First-principles data

crystal  space group  case  functional  remark  result
Ag2ZnSiTe4  I-4  Sb substituting for Te, 1 in 20  DFT-r2SCAN  -  a-axis lattice constant 6.332 Å; c-axis length 11.90 Å; ⟨d⟩ from the doped site to its 4 NNs 2.640 Å; volumetric strain based on volume per atom -0.196 %
hexagonal SrCu₃Si₂  P6₃/mmc  (101̄0) facet, 7.0 Å thick film  DFT-r2SCAN  -  surface energy 1.35 J/m^2
monoclinic Hf₃PtS₈  P2/m  sheet, number of layers: 1  TASK  -  m_h* (harmonic average over directions) 0.573 m_0
tetragonal Co₂ZnSi  P4/mmm  (110) facet, 7.6 Å thick film  DFT-PBEsol  -  DOS near E_F (about ±0.2 eV) 0.857 states/eV per atom
monoclinic BaSbAsP  C2  -  DFT-r2SCAN  -  ΔH_f -0.73 eV per atom
K3LaF6  C2/m  (010) surface, 13.3 Å film  N12  doubtful: it includes the strain energy of another functional's geometry  surface energy 0.21 J/m^2
tetragonal Pd₂AgGa  P4/mmm  (110) facet, 6.2 Å thick film  DFT-HSE06  doubtful  DOS near E_F (about ±0.2 eV) 0.225 states/eV per atom
hexagonal Mg₂FeGa₃  P6₃/mmc  (101̄0) facet, 13.5 Å thick film  MACE-MPA-0 (machine-learned potential)  -  surface energy 0.66 J/m^2